Calculated properties

[DFT (PBEsol)] orthorhombic magnesium zinc oxide MgZn2O3 (space group Cmc21, orthorhombic), -2% uniaxial strain along [010] (remark: doubtful): directional harmonic mean hole mass ⟨1/m_h*⟩⁻¹ = 0.796 mₑ
[DFT-LDA] CdZnTe2 (space group R3m): electron effective mass = 0.07 mₑ
[EAM (force field)] MoAl5 (space group P6322), -1% uniaxial strain along [0001]: energy difference ΔE with respect to the unstrained lattice = 0.411 meV per atom, uniaxial normal stress (compression negative) = -0.786 GPa
[DFT (PBEsol)] L12 TiZn3: D(E) averaged from about 0.2 eV below to about 0.2 eV above E_F = 0.773 states/eV per atom, average electron speed at the Fermi level = 3.593 10⁵ m/s